An O atom (bonded to 2 Ga and 1 Zn at 1.78 to 2.01 Å) in amorphous Ga-Zn oxide (Ga:Zn = 5:1) (defect-free, quenched sample 4) was studied in HSE06 on r²SCAN geometries (remark: such values missed their lab check; a learned potential made the glass), where its ¹⁷O quadrupolar coupling constant C_Q equals 4.51 MHz.
A Ga atom (with a share of the trapped electrons; neighbours O at 1.87, 1.88 and 1.91 Å; nearest metal Ga at 2.38 Å; 4.16 Å from the defect) at interstitial H (charge -1; as a hydroxyl; nearest metals Ga at 2.6 Å, Ga at 2.6 Å, Ga at 2.8 Å, Ga at 2.8 Å and In at 3.0 Å) in amorphous In-Ga oxide (In:Ga = 1:5) was studied in r²SCAN ΔSCF (remark: not checked against measurements; a learned potential made the glass; the structure isn't a minimum in HSE06; metals trap two of the electrons, and in HSE06 such forms are almost never as stable as charge +1; includes a lasting rearrangement of the glass; without the cell's charged background, about 0.2 eV higher per unit of positive charge), where its Ga 2p XPS binding energy shift vs. the mean over Ga atoms in the defect-free film equals -0.43 eV.